Computed values

| crystal | space group | system | functional | remark | result |
|---|---|---|---|---|---|
| WTi4C5 | R-3m, rhombohedral | sulfur atom occupying a carbon lattice site (S_C) (site 2 of 3), 20% S | GGA-PBE | - | electronic density of states near the Fermi level (within about 0.4 eV) 0.451 states/eV per atom |
| FeNiTlTeS | C2221, orthorhombic | - | RPBE | not the ground state | electronic density of states near the Fermi level (within about 0.4 eV) 0.727 states/eV per atom; spin polarisation in the vicinity of the Fermi level 4.16 %; largest local spin magnetic moment μ_spin 1.804 μB |
| ZrV2Si6 | C222 | - | r²SCAN | - | electronic density of states near the Fermi level (within about 0.4 eV) 0.325 states/eV per atom |
| Sc5Si3 | P63/mcm, hexagonal | titanium atom occupying a scandium lattice site (Ti_Sc) (8-fold site), 10% Ti | revPBE | doubtful: the average over energy may be far from the value at the Fermi level itself, and can even change the other way | electronic density of states near the Fermi level (within about 0.4 eV) 0.773 states/eV per atom |
| AgAl5 | C2/m | Sn substituting for Al (next to 2 Ag and 10 Al), 1 in 30 | r²SCAN | - | electronic density of states near the Fermi level (within about 0.4 eV) 0.342 states/eV per atom |
| BaCu | P63/mmc, hexagonal | palladium atom occupying a copper lattice site (Pd_Cu) (site 2 of 2), 25% Pd | GGA-PBEsol | doubtful: the average over energy may be far from the value at the Fermi level itself, and can even change the other way | electronic density of states near the Fermi level (within about 0.4 eV) 0.749 states/eV per atom |
| Sc4Ir7Si6 | Im-3m, cubic | - | r²SCAN | - | electronic density of states near the Fermi level (within about 0.4 eV) 0.394 states/eV per atom |
| SrCuP | P63/mmc | - | PW91 | - | electronic density of states near the Fermi level (within about 0.4 eV) 0.134 states/eV per atom |
| HfWO5 | Pm | neutral W interstitial, 28-atom cell | PW91 | - | electronic density of states near the Fermi level (within about 0.4 eV) 0.301 states/eV per atom |
| Sr2TiMoO6 | I4/m, tetragonal | neutral oxygen self-interstitial (O_i), 30-atom cell | GGA-PBEsol | doubtful: the average over energy may be far from the value at the Fermi level itself, and can even change the other way | electronic density of states near the Fermi level (within about 0.4 eV) 0.276 states/eV per atom |
| TaS2 | - | sheet | GGA-PBE | doubtful | electronic density of states near the Fermi level (within about 0.4 eV) 0.595 states/eV per atom |
| WSiC2 | P63mc | Bi substituting for Si, 12.5% Bi | BLYP | - | electronic density of states near the Fermi level (within about 0.4 eV) 0.373 states/eV per atom |
| Au3Ag3Sn2 | Amm2, orthorhombic | nickel atom occupying a gold lattice site (Ni_Au) (site 2 of 2), 1 in 12 | AM05 | - | electronic density of states near the Fermi level (within about 0.4 eV) 0.326 states/eV per atom |
| Ti3IrSi4 | Pmc21, orthorhombic | neutral silicon monovacancy (V_Si) (site 1 of 4), 32-atom cell | GGA-PBE | - | electronic density of states near the Fermi level (within about 0.4 eV) 0.595 states/eV per atom |
| face-centered cubic Zr | - | neutral zirconium self-interstitial (Zr_i), 27-atom cell | GGA-PBEsol | - | electronic density of states near the Fermi level (within about 0.4 eV) 1.293 states/eV per atom |
| Lu2LaIn5Ga4 | Pmm2, orthorhombic | neutral lanthanum-on-indium antisite (La_In) (site 5 of 5), 24-atom cell | revPBE | - | electronic density of states near the Fermi level (within about 0.4 eV) 0.461 states/eV per atom |